Simulation summary

According to DFT (PBE), ordered Hf$_{0.8}$Zr$_{0.2}$N in R$\bar{3}$m (-1.5% biaxial (0001) strain at constant perpendicular cell length) has a density of states within about 0.2 eV of the Fermi level of 0.307 states/eV per atom, an energy relative to the unstrained cell of 10.37 meV/atom and a mean in-plane stress, positive in tension of -9.837 GPa.
At the rSCAN level, rhombohedral Bi ((0001)-plane biaxial strain: -1.5%) shows a density of states within about 0.2 eV of the Fermi level of 0.092 states/eV per atom, an energy relative to the unstrained cell of 3.509 meV/atom and a mean in-plane stress, positive in tension of -0.974 GPa.
At the AM05 level, Pd$_2$BaAs$_2$ in C2/m (fixed BaNi$_2$As$_2$ cell) shows a density of states within about 0.2 eV of the Fermi level of 0.737 states/eV per atom.
According to SCAN, Ti$_2$WHfSi$_4$ in Pm has a density of states within about 0.2 eV of the Fermi level of 0.499 states/eV per atom.
According to DFT-LDA, ZnGeAs$_2$ in R3m ([1$\bar{1}$00]–[0001] shear strain: +1.8%) (remark: doubtful: the k-mesh, or the interpolation on it, may be too coarse) has a density of states within about 0.2 eV of the Fermi level of 0.167 states/eV per atom and a mean Fermi velocity of 4.713 10⁵ m/s.
According to DFT-LDA, ordered CdS$_{0.5}$Se$_{0.5}$ in R$\bar{3}$m (remark: doubtful) has a density of states within about 0.2 eV of the Fermi level of 0.158 states/eV per atom.
At the vdW-DF-cx level, AlMg$_7$ in P$\bar{6}$m2 shows a density of states within about 0.2 eV of the Fermi level of 0.410 states/eV per atom.
According to DFT (PBE), HfCr$_2$CN$_2$ in I4/mmm ([110]–[001] shear strain: +4.5%) (remark: not the ground state) has a density of states within about 0.2 eV of the Fermi level of 0.570 states/eV per atom, a spin polarisation near the Fermi level of 59.22 %, a largest spin moment on one atom of 2.501 μB, an energy relative to the unstrained cell of 8.219 meV/atom and a shear stress of 5.537 GPa.
According to DFT (PBEsol), α-VSr$_2$O$_4$ in I4/mmm has a density of states within about 0.2 eV of the Fermi level of 0.334 states/eV per atom, a spin polarisation near the Fermi level of 83.35 % and a largest spin moment on one atom of 0.708 μB.
At the SCAN level, NbW$_2$CrC$_4$ in Pmm2 shows a density of states within about 0.2 eV of the Fermi level of 0.354 states/eV per atom.
At the rev-vdW-DF2 level, AlRu in P2$_1$3 (fixed RuSi cell) shows a density of states within about 0.2 eV of the Fermi level of 0.675 states/eV per atom.
At the PW91 level, InAlO3 in Pm-3m (on the lattice of LaAlO3) shows a density of states within about 0.2 eV of the Fermi level of 0.277 states/eV per atom.